crystal  system  method  remark  result
cleavage of the Ge–H bond in the Ge(SiH3)F2–H cluster model of SiGe by OH⁻ in aqueous solution  1 M etchant, 3 more waters treated explicitly, associative channel  ωB97M-V/C-PCM//B3LYP-D4  this method missed its lab check; no saddle was found, so a constrained structure stands in for it  G_rel of the Ge–O bond-forming, H-transfer transition state TS1 (25 °C, zero at separated reactants) 36.3 kJ/mol; relative free energy of TS2 at 25 °C (Ge-H cleavage, separated reactants taken as zero) 70.3 kJ/mol
the second intermediate in the aqueous cleavage of the Si-Si bond of SiH2(OH)-SiF3 (a cluster model of silicon) by OH⁻  3 further explicit waters, etchant at 1 mol/L, associative path; at this point: with the bond broken and a new group on the center  ωB97M-V/SMD//B3LYP-D4  -  IAO atomic charge at the Si centre 1.37 e; IAO atomic charge on the departing Si atom 1.05 e
beta-trisilicon tetranitride  oxygen–aluminum defect pair (O_i–Al_Si), defect charge of -1  DFT-r2SCAN  -  Bader charge of one N atom 1.5 Å from the defect center -1.58 e; mean Bader charge per atom for 2 N atoms lying 2.1 Å from the defect center -2.31 e; mean Bader charge per atom for 2 Si atoms lying 2.7 Å from the defect center 3.08 e; Bader charge of one N atom 2.7 Å from the defect center -2.31 e; Bader charge of one N atom 2.9 Å from the defect center -2.30 e; Bader charge of one Si atom 2.9 Å from the defect center 3.08 e
bare Cu(111) surface  C atom (in C2H6N; bonded to 3 H and N; one of 2 alike) of the adsorbed product of the step Ti(NMe2)4 → Ti(NMe2)3* + NMe2*, areal coverage of 1.14 per square nanometer  RPBE ΔSCF on r²SCAN+rVV10 geometries  not checked against measurements; the product may have lower forms  C 1s core-electron binding energy shift (ΔCEBE) referenced to C attached to 3 H and one N in gaseous Ti(N(CH3)2)4 after addition of the work function of the surface without adsorbates -1.05 eV